DFT results

Q: What does PBEsol give for B4Lu2Rh5 in Fmmm, no. 69?
A: The average volume per atom is 13.0 A^3/atom.

Task: estimate the rev-vdW-DF2 result for SnZnO2 in P21/m (at 10 GPa).
Answer: average volume per atom 13.3 A^3/atom

Task: estimate the r²SCAN result for Ag2CuSiSTe3 in Cm.
Answer: average Cu-site bond length (3 nearest neighbors) 2.473 angstrom

Task: estimate the PBEsol result for GeLi3Mg4 in R-3m, no. 166.
Answer: enthalpy of formation -0.12 eV/atom

Q: What does PBEsol give for CaLaPt2Ni6B2 in P6/mmm (-2% biaxial strain in the (0001) plane)?
A: The density of states within about 0.4 eV of the Fermi energy is 0.429 states/eV per atom, the E(ε) − E(0) is 11.14 meV atom⁻¹ and the avg. in-plane stress (+ = tension) is -6.914 GPa.

Task: estimate the EAM (force field) result for Zr4Mo3 in C2/m.
Answer: Voigt–Reuss–Hill shear modulus 34.91 GPa, Young's modulus (Voigt–Reuss–Hill average) 97.47 GPa, Poisson's ratio (Hill) 0.396, polycrystalline P-wave velocity 5.005 km s⁻¹, transverse sound velocity vt of the polycrystalline aggregate 2.076 km s⁻¹ and Debye temperature from elastic constants 261.5 K

Q: What does PET-OMAD-S (machine-learned potential) give for In4S3Zn in P2/c, no. 13?
A: The incompressibility is 52 GPa.

Q: What does TASK give for strontium nitride iodide (Sr2NI) in R-3m, no. 166 (remark: doubtful)?
A: The harmonic mean of the directional hole effective masses is 3.616 m0.

Q: What does r²SCAN give for CdHg3S2Te2 in R3m, no. 160?
A: The enthalpy of formation is -0.24 eV/atom.

Q: What does LDA give for CoNi3Si8 in Cmmm, no. 65 (+2.25% equibiaxial strain in (010))?
A: The density of states within about 0.4 eV of the Fermi energy is 0.210 states/eV per atom.

Q: What does PBEsol give for Lu3Co2Zn in P4/mmm?
A: The average volume per atom is 17.7 A^3/atom.

Task: estimate the mBEEF result for 87R-carborundum (+1.6% equibiaxial strain in (0001)).
Answer: computed direct band gap 3.609 eV
In the lab, unstrained SiC (cubic, F-43m) shows a smallest direct gap of 6.0 eV (300 K).

Task: estimate the LDA result for CuLa2O6Pd in R-3, no. 148 (+3% biaxial strain parallel to (0001), zero out-of-plane strain).
Answer: density of states within about 0.2 eV of the Fermi energy 0.614 states/eV per atom

Q: What does PBEsol give for TaCo4Si5 in P4/mmm (on the lattice of TaCo4Al5)?
A: The incompressibility is 152 GPa.

Q: What does r²SCAN give for CuHg2Mg2S8Zn3 in Pm, no. 6?
A: The D_calc is 4.663 g/cm3, the average nearest-neighbor distance is 2.378 angstrom, the lattice parameter a is 6.794 angstrom, the cell parameter along the b axis is 3.907 angstrom, the c-axis length is 13.14 angstrom and the β (conventional cell) is 99.64 °.

Q: What does LDA give for HgSeSi in P3m1, no. 156 (external pressure of 1 GPa)?
A: The computed band gap is 0.00 eV.